LAK with a full core hole on r²SCAN geometries gives an O atom (neighbours Ga at 1.81 Å (which has 4 O), Zn at 1.86 Å (3 O), Zn at 2.03 Å (4 O); 3.14 Å from the defect) at an O vacancy (charge 0; the missing O was bonded to 1 In, 1 Ga and 1 Zn; nearest metals In at 1.6 Å, Ga at 1.7 Å, Zn at 2.2 Å, Zn at 3.0 Å and Ga at 3.6 Å) in InGaZnO₄ in the amorphous state (remark: such values missed their lab check; a learned potential made the glass) an oxygen K-edge absorption threshold shift ΔE relative to the same atom in the absence of the defect of -0.38 eV and an O K-edge XAS centroid shift vs. the same atom in the defect-free structure of 0.12 eV.